Calculated properties

- vacant oxygen site near the boundary between amorphous SiO₂ and the (010) face of β-phase Ga₂O₃, 0.9 Å from interface 1 on the β-Ga₂O₃ side, 3-fold Ga-coordinated site: r2SCAN (remark: one site in one model; shallow levels aren't counted) stable charge with the Fermi level at the VBM of β-Ga2O3 2 e, stable charge with the Fermi level at the CBM of β-Ga2O3 0.00 e